compound	symmetry	system	method	result
RbSeTl	R3m	-	PBEsol	calculated band gap 1.44 eV
La2AuAg3	Pmm2	-	r²SCAN+SOC	density of states within about 0.2 eV of the Fermi level 0.756 states/eV per atom
AsGa2In2Sb3	P3m1	-	LDA	formation energy -0.09 eV/atom
As2Cu2GeSiZr2	P-4m2	-	HSE06	density of states within about 0.2 eV of the Fermi level 0.100 states/eV per atom
Ni4ZnCuAl2	Cmmm	-	HSE06	formation energy -0.44 eV/atom
Ni2Co3Pd	P-6m2	-1% biaxial strain in the (11-20) plane	PBEsol	density of states within about 0.2 eV of the Fermi level 1.029 states/eV per atom; spin polarisation near the Fermi level -68.89 %; largest spin moment on one atom 1.800 μB; energy relative to the unstrained cell 2.893 meV/atom; mean in-plane stress, positive in tension -4.099 GPa
B2Mn2Si	Cmmm	-2.4% biaxial strain in the (001) plane	HSE06	density of states within about 0.2 eV of the Fermi level 0.189 states/eV per atom; energy relative to the unstrained cell 23.32 meV/atom; mean in-plane stress, positive in tension -19.62 GPa
MoAs	P-6m2	on the lattice of MoP	HSE06	calculated band gap 0.00 eV
AgClCs2	Cmcm	-	PBEsol	bulk modulus 10 GPa
Ni6Zn2N	P4/mmm	-	SevenNet-0 (machine-learned potential)	volume 11.0 Å³/atom
CaCd2Cs2Se4	C2/m	-3% biaxial strain in the (010) plane	DD-r²SCANH	calculated smallest direct gap 3.070 eV
CsMg4Sb3	P4/mmm	-	LDA	volume 30.1 Å³/atom
La2Al2S	C2/m	-	PET-MAD-S 1.6 (machine-learned potential)	highest zone-centre vibration of the computed cell 380.6 cm⁻¹
GaO (gallium monoxide)	Imm2	-1% uniaxial strain along [010]	GFN1-xTB (tight binding)	volume 16.5 Å³/atom
BaAl2O4	P6322	+1.5% uniaxial strain along [1-100]	B3LYP+SOC	lowest optical phonon at the zone centre (negative if imaginary) 33.34 cm⁻¹
CoO2Sn	P6_3/mmc	-	HISS	density of states within about 0.2 eV of the Fermi level 0.084 states/eV per atom